formula & symmetry & system & functional & remark & result \\
\hline
Hf$_{3}$Zr$_{3}$C$_{2}$N$_{2}$ & Pm, monoclinic & - & PW91 & - & density of states within about 0.2 eV of the Fermi level 0.598 states/eV per atom \\
HfZrN2 & P4/mmm & -1% uniaxial strain along [100] & PBEsol+SOC & - & density of states within about 0.2 eV of the Fermi level 0.308 states/eV per atom; mean Fermi velocity 9.996 10⁵ m/s \\
PtTaRu$_{2}$ & Fm$\bar{3}$m, cubic & on the lattice of TiTaRu2 & DFT-PBE & - & density of states within about 0.2 eV of the Fermi level 1.349 states/eV per atom; mean Fermi velocity 2.912 10⁵ m/s; elastic constant C11 177.1 GPa; elastic constant C12 313.8 GPa; elastic constant C44 155.1 GPa; Drude plasma energy (mean over directions) 5.046 eV \\
copper indium oxide (CuInO$_{2}$) & R3m, rhombohedral & -0.75% uniaxial strain along [11-20] & DFT-PBE & - & density of states within about 0.2 eV of the Fermi level 0.391 states/eV per atom; mean Fermi velocity 1.759 10⁵ m/s; energy relative to the unstrained cell -0.095 meV/atom; uniaxial stress, positive in tension -0.030 GPa \\
Mo$_{2}$PtNi & Pmmm, orthorhombic & on the lattice of Fe2PtNi & DFT-r2SCAN & - & density of states within about 0.2 eV of the Fermi level 0.742 states/eV per atom; mean Fermi velocity 3.844 10⁵ m/s \\
Ti$_{2}$W$_{2}$VN$_{5}$ & I4mm, tetragonal & on the lattice of Ti2Nb2VN5 & LAK & - & density of states within about 0.2 eV of the Fermi level 0.458 states/eV per atom \\
Pb$_{2}$ZrNbO$_{6}$ & R3m, rhombohedral & - & LAK & - & density of states within about 0.2 eV of the Fermi level 0.388 states/eV per atom \\
D03 Fe$_{3}$Ni & - & at 3 GPa & DFT-PBEsol & doubtful & density of states within about 0.2 eV of the Fermi level 1.223 states/eV per atom \\
NbWO$_{4}$ & Cmmm, orthorhombic & -2.4% uniaxial strain along [100] & DFT-r2SCAN & doubtful: the average over energy may be far from the value at the Fermi level itself, and can even change the other way & density of states within about 0.2 eV of the Fermi level 0.480 states/eV per atom \\
FeRhPtAl & Pmmm, orthorhombic & at 4.5 GPa & DFT-PBEsol & - & density of states within about 0.2 eV of the Fermi level 0.822 states/eV per atom; mean Fermi velocity 2.875 10⁵ m/s; spin polarisation near the Fermi level -67.23 %; largest spin moment on one atom 2.958 μB \\
FePt$_{2}$Ni & Pmmm, orthorhombic & +2.4% uniaxial strain along [001] & DFT-PBEsol & - & density of states within about 0.2 eV of the Fermi level 1.087 states/eV per atom; mean Fermi velocity 3.088 10⁵ m/s; spin polarisation near the Fermi level -28.61 %; largest spin moment on one atom 2.961 μB; energy relative to the unstrained cell 6.125 meV/atom; uniaxial stress, positive in tension 5.941 GPa \\
RuCoSi2 & P21 & - & DFT-PBEsol & - & density of states within about 0.2 eV of the Fermi level 0.595 states/eV per atom; spin polarisation near the Fermi level -12.58 %; largest spin moment on one atom 0.558 μB \\